First-principles data

With r²SCAN, we obtain for a Zn_Si center in beta-Si3N4 (μ_tot(q = +1) = 1 μB, μ_tot(q = 0) = 2 μB) (remark: the spin is unsure; a lower electronic state was found; one charge would lose its carrier to a band; such values missed their lab check) a Franck–Condon relaxation energy in charge state 0 after a vertical transition from charge state +1 of 3.83 eV. With HSE06, we obtain for a Ru_i center in baddeleyite-type HfO2 (μ_tot(q = +2) = 2 μB, μ_tot(q = +1) = 1 μB) (remark: the spin is unsure; such values missed their lab check) a Franck–Condon relaxation energy in charge state +2 after a vertical transition from charge state +1 of 0.87 eV, a S (q = +2, from the q = +1 geometry) of 18, an energy of the effective phonon mode at charge +2, 1D configuration coordinate for the +2/+1 transition of 40 meV, a Franck–Condon relaxation energy in charge state +1 after a vertical transition from charge state +2 of 0.86 eV, a S (q = +1, from the q = +2 geometry) of 18 and an energy of the effective phonon mode at charge +1, 1D configuration coordinate for the +2/+1 transition of 39 meV. Calculations on a Se_O center in ZnGaInO4 (P2/m) (cation-ordered structure, O site coordinated by 1 Ga + 3 In, average distance 2.15 Å, total magnetic moment 1 μB for q = +1 and 0 μB for q = 0, metastable configuration for q = +1) with HISS (remark: one charge is never the lowest (negative U); such values missed their lab check) yield a Franck–Condon relaxation energy in charge state +1 after a vertical transition from charge state 0 of 0.84 eV, a S (q = +1, from the q = 0 geometry) of 28, an energy of the effective phonon mode at charge +1, 1D configuration coordinate for the +1/0 transition of 24 meV, a Franck–Condon relaxation energy in charge state 0 after a vertical transition from charge state +1 of 1.08 eV, a S (q = 0, from the q = +1 geometry) of 33 and an energy of the effective phonon mode at charge 0, 1D configuration coordinate for the +1/0 transition of 28 meV. With HISS, we obtain for a Ni_Al center in AlN (μ_tot(q = 0) = 3 μB, μ_tot(q = -1) = 2 μB) (remark: such values missed their lab check) a Franck–Condon relaxation energy in charge state 0 after a vertical transition from charge state -1 of 0.73 eV, a S (q = 0, from the q = -1 geometry) of 8.5, an energy of the effective phonon mode at charge 0, 1D configuration coordinate for the 0/-1 transition of 79 meV, a Franck–Condon relaxation energy in charge state -1 after a vertical transition from charge state 0 of 0.76 eV, a S (q = -1, from the q = 0 geometry) of 9.0 and an energy of the effective phonon mode at charge -1, 1D configuration coordinate for the 0/-1 transition of 77 meV. Calculations on Cr on Zr's site in monoclinic ZrO2 (P21/c) (net spin 1 μB at charge +1 and 2 μB at charge 0) with HISS (remark: such values missed their lab check) yield a Franck–Condon relaxation energy in charge state +1 after a vertical transition from charge state 0 of 1.19 eV, a S (q = +1, from the q = 0 geometry) of 29, an energy of the effective phonon mode at charge +1, 1D configuration coordinate for the +1/0 transition of 35 meV, a Franck–Condon relaxation energy in charge state 0 after a vertical transition from charge state +1 of 1.45 eV, a S (q = 0, from the q = +1 geometry) of 39 and an energy of the effective phonon mode at charge 0, 1D configuration coordinate for the +1/0 transition of 33 meV. Calculations on an Y_Si center in Si (μ_tot(q = +1) = 0 μB, μ_tot(q = 0) = 1 μB) with HSE06 (remark: such values missed their lab check) yield a Franck–Condon relaxation energy in charge state +1 after a vertical transition from charge state 0 of 0.29 eV, a S (q = +1, from the q = 0 geometry) of 29, an energy of the effective phonon mode at charge +1, 1D configuration coordinate for the +1/0 transition of 10 meV, a Franck–Condon relaxation energy in charge state 0 after a vertical transition from charge state +1 of 0.15 eV, a S (q = 0, from the q = +1 geometry) of 16 and an energy of the effective phonon mode at charge 0, 1D configuration coordinate for the +1/0 transition of 10 meV. With HSE06, we obtain for W on Sn's site in rutile SnO2 (P42/mnm) (net spin 0 μB at charge +2 and 1 μB at charge +1) (remark: such values missed their lab check) a Franck–Condon relaxation energy in charge state +2 after a vertical transition from charge state +1 of 0.88 eV, a S (q = +2, from the q = +1 geometry) of 19, an energy of the effective phonon mode at charge +2, 1D configuration coordinate for the +2/+1 transition of 37 meV, a Franck–Condon relaxation energy in charge state +1 after a vertical transition from charge state +2 of 0.86 eV, a S (q = +1, from the q = +2 geometry) of 19 and an energy of the effective phonon mode at charge +1, 1D configuration coordinate for the +2/+1 transition of 37 meV. With DD-RSH-CAM, we obtain for a Cr_i center in ordered InAs0.25P0.75 (P-43m) (alloy with an ordered atomic arrangement) (remark: a lower state may be missing; a charge may not be stable; unreliable, as a larger cell changes the relaxation energy greatly; this method missed its lab check on levels) a relaxation energy E_rel (electron capture, initial charge +2) of 0.18 eV and an average phonon energy for electron capture in charge state +2 of 30 meV. With r2SCAN with HSE06 band edges, we obtain for Br on Ge's site in GeSi3 (P-4m2) (an ordered alloy) (remark: unreliable, as a larger cell changes the relaxation energy greatly; this method missed its lab check on levels) a Franck-Condon shift dFC for capture of a hole by a center of charge 0 of 0.28 eV and a mean energy of the phonons coupled to hole capture by a centre of charge 0 of 17 meV. With HISS, we obtain for a Mn_Ga center in GaN (μ_tot(q = +2) = 2 μB, μ_tot(q = +1) = 3 μB) (remark: such values missed their lab check) a Franck–Condon relaxation energy in charge state +2 after a vertical transition from charge state +1 of 0.63 eV, a S (q = +2, from the q = +1 geometry) of 11, an energy of the effective phonon mode at charge +2, 1D configuration coordinate for the +2/+1 transition of 51 meV, a Franck–Condon relaxation energy in charge state +1 after a vertical transition from charge state +2 of 0.83 eV, a S (q = +1, from the q = +2 geometry) of 15 and an energy of the effective phonon mode at charge +1, 1D configuration coordinate for the +2/+1 transition of 52 meV. Calculations on Cr on Al's site in alpha-Al2O3 (R-3c) (net spin 4 μB at charge -1 and 5 μB at charge -2) with HSE06 (remark: such values missed their lab check) yield a Franck–Condon relaxation energy in charge state -1 after a vertical transition from charge state -2 of 1.84 eV, a S (q = -1, from the q = -2 geometry) of 42, an energy of the effective phonon mode at charge -1, 1D configuration coordinate for the -1/-2 transition of 38 meV, an energy of the effective phonon mode at charge -2, 1D configuration coordinate for the -1/-2 transition of 30 meV and a luminescence band width at 0 K for capture of a hole by the defect with charge -2 of 0.65 eV. With HSE06, we obtain for interstitial Fe in alpha-quartz SiO2 (P3221) (net spin 3 μB at charge +1 and 4 μB at charge 0, in a metastable form at charge +1) (remark: from an extrapolated curve; such values missed their lab check) a Franck–Condon relaxation energy in charge state 0 after a vertical transition from charge state +1 of 2.63 eV. Calculations on a Mn_Hf center in ordered Hf0.5Zr0.5O2 (Pc) (μ_tot(q = +1) = 2 μB, μ_tot(q = 0) = 3 μB) with HISS (remark: the spin is unsure; may be a broken-symmetry spin state; such values missed their lab check) yield a Franck–Condon relaxation energy in charge state +1 after a vertical transition from charge state 0 of 1.30 eV, a S (q = +1, from the q = 0 geometry) of 41, an energy of the effective phonon mode at charge +1, 1D configuration coordinate for the +1/0 transition of 27 meV, a Franck–Condon relaxation energy in charge state 0 after a vertical transition from charge state +1 of 1.29 eV, a S (q = 0, from the q = +1 geometry) of 39 and an energy of the effective phonon mode at charge 0, 1D configuration coordinate for the +1/0 transition of 29 meV. With r²SCAN, we obtain for F on C's site in C (Fd-3m) (net spin 1 μB at charge 0 and 2 μB at charge -1) (remark: may be a broken-symmetry spin state; such values missed their lab check) a Franck–Condon relaxation energy in charge state 0 after a vertical transition from charge state -1 of 0.07 eV, a S (q = 0, from the q = -1 geometry) of 1.1, an energy of the effective phonon mode at charge 0, 1D configuration coordinate for the 0/-1 transition of 65 meV, a Franck–Condon relaxation energy in charge state -1 after a vertical transition from charge state 0 of 0.07 eV, a S (q = -1, from the q = 0 geometry) of 1.0 and an energy of the effective phonon mode at charge -1, 1D configuration coordinate for the 0/-1 transition of 64 meV. Calculations on a vacancy of O in HfSiO4 (I41/amd) (net spin 1 μB at charge +1 and 0 μB at charge 0) with HSE06 (remark: one charge is never the lowest (negative U); such values missed their lab check) yield a Franck–Condon relaxation energy in charge state +1 after a vertical transition from charge state 0 of 1.45 eV, a S (q = +1, from the q = 0 geometry) of 42, an energy of the effective phonon mode at charge +1, 1D configuration coordinate for the +1/0 transition of 29 meV, a Franck–Condon relaxation energy in charge state 0 after a vertical transition from charge state +1 of 1.47 eV, a S (q = 0, from the q = +1 geometry) of 40 and an energy of the effective phonon mode at charge 0, 1D configuration coordinate for the +1/0 transition of 31 meV. With HSE06, we obtain for a Vac_Ga center in monoclinic Ga2O3 (Ga site, CN = 4 (O), d_avg = 1.84 Å, M = 1 μB (q = 0), 2 μB (q = -1), metastable at q = 0) (remark: one charge is never the lowest (negative U); may be a broken-symmetry spin state; such values missed their lab check) a Franck–Condon relaxation energy in charge state 0 after a vertical transition from charge state -1 of 1.03 eV, a S (q = 0, from the q = -1 geometry) of 25, an energy of the effective phonon mode at charge 0, 1D configuration coordinate for the 0/-1 transition of 35 meV, a Franck–Condon relaxation energy in charge state -1 after a vertical transition from charge state 0 of 1.48 eV, a S (q = -1, from the q = 0 geometry) of 35 and an energy of the effective phonon mode at charge -1, 1D configuration coordinate for the 0/-1 transition of 38 meV. Calculations on Ga_Ge-Vac_Ge in Ge (μ_tot(q = -1) = 0 μB, μ_tot(q = -2) = 1 μB) with DD-r2SCAN (remark: the spin is unsure; depends on the cell's size; such values missed their lab check) yield a Franck–Condon relaxation energy in charge state -1 after a vertical transition from charge state -2 of 0.02 eV, a S (q = -1, from the q = -2 geometry) of 1.7, an energy of the effective phonon mode at charge -1, 1D configuration coordinate for the -1/-2 transition of 12 meV, a Franck–Condon relaxation energy in charge state -2 after a vertical transition from charge state -1 of 0.02 eV, a S (q = -2, from the q = -1 geometry) of 1.8 and an energy of the effective phonon mode at charge -2, 1D configuration coordinate for the -1/-2 transition of 12 meV. Calculations on a Sn_Zn center in sphalerite (ZnS) (μ_tot(q = +2) = 0 μB, μ_tot(q = +1) = 1 μB) with DD-r2SCAN (remark: such values missed their lab check) yield a Franck–Condon relaxation energy in charge state +2 after a vertical transition from charge state +1 of 0.74 eV, a S (q = +2, from the q = +1 geometry) of 21, an energy of the effective phonon mode at charge +2, 1D configuration coordinate for the +2/+1 transition of 35 meV, a Franck–Condon relaxation energy in charge state +1 after a vertical transition from charge state +2 of 0.78 eV, a S (q = +1, from the q = +2 geometry) of 24 and an energy of the effective phonon mode at charge +1, 1D configuration coordinate for the +2/+1 transition of 32 meV. With r²SCAN, we obtain for a Cr_In center in cubic In2O3 (indium site having 6 oxygen neighbours, mean distance 2.19 Å, excess of spin-up over spin-down worth 1 μB at charge +2 and 2 μB at charge +1) (remark: from an extrapolated curve; such values missed their lab check) a Franck–Condon relaxation energy in charge state +2 after a vertical transition from charge state +1 of 0.83 eV and a S (q = +2, from the q = +1 geometry) of 21. Calculations on a Vac_Ga center in GaAs (μ_tot(q = 0) = 3 μB, μ_tot(q = -1) = 2 μB) with r²SCAN (remark: the spin is unsure; from an extrapolated curve; such values missed their lab check) yield a Franck–Condon relaxation energy in charge state 0 after a vertical transition from charge state -1 of 0.18 eV and a S (q = 0, from the q = -1 geometry) of 16. With DD-r2SCAN, we obtain for Tc on Ga's site in CuAu-type InGaAs2 (net spin 1 μB at charge +1 and 0 μB at charge 0) (remark: such values missed their lab check) a Franck–Condon relaxation energy in charge state +1 after a vertical transition from charge state 0 of 0.07 eV, a S (q = +1, from the q = 0 geometry) of 3.4, an energy of the effective phonon mode at charge +1, 1D configuration coordinate for the +1/0 transition of 18 meV, a Franck–Condon relaxation energy in charge state 0 after a vertical transition from charge state +1 of 0.07 eV, a S (q = 0, from the q = +1 geometry) of 3.4 and an energy of the effective phonon mode at charge 0, 1D configuration coordinate for the +1/0 transition of 19 meV. With HSE06, we obtain for a vacancy of N in Si2N2O (Cmc21) (net spin 0 μB at charge -1 and 1 μB at charge -2) (remark: such values missed their lab check) a Franck–Condon relaxation energy in charge state -1 after a vertical transition from charge state -2 of 0.98 eV, a S (q = -1, from the q = -2 geometry) of 16, an energy of the effective phonon mode at charge -1, 1D configuration coordinate for the -1/-2 transition of 50 meV, a Franck–Condon relaxation energy in charge state -2 after a vertical transition from charge state -1 of 0.91 eV, a S (q = -2, from the q = -1 geometry) of 15 and an energy of the effective phonon mode at charge -2, 1D configuration coordinate for the -1/-2 transition of 49 meV. Calculations on a N_Si center in zinc-blende Si0.5Ge0.5 (F-43m) (chemically ordered alloy, total spin moment of 0 μ_B in the +1 charge state and 1 μ_B in the 0 charge state) with HSE06 (remark: such values missed their lab check) yield a Franck–Condon relaxation energy in charge state +1 after a vertical transition from charge state 0 of 0.04 eV, a S (q = +1, from the q = 0 geometry) of 1.5, an energy of the effective phonon mode at charge +1, 1D configuration coordinate for the +1/0 transition of 27 meV, a Franck–Condon relaxation energy in charge state 0 after a vertical transition from charge state +1 of 0.04 eV, a S (q = 0, from the q = +1 geometry) of 1.5 and an energy of the effective phonon mode at charge 0, 1D configuration coordinate for the +1/0 transition of 27 meV. With HISS, we obtain for a B_Si center in 4H-SiC (P63mc) (at the h site of Si, total magnetic moment 1 μ_B for q = 0 and 0 μ_B for q = -1) (remark: such values missed their lab check) a Franck–Condon relaxation energy in charge state 0 after a vertical transition from charge state -1 of 0.61 eV, a S (q = 0, from the q = -1 geometry) of 11, an energy of the effective phonon mode at charge 0, 1D configuration coordinate for the 0/-1 transition of 49 meV, a Franck–Condon relaxation energy in charge state -1 after a vertical transition from charge state 0 of 1.37 eV, a S (q = -1, from the q = 0 geometry) of 18 and an energy of the effective phonon mode at charge -1, 1D configuration coordinate for the 0/-1 transition of 76 meV.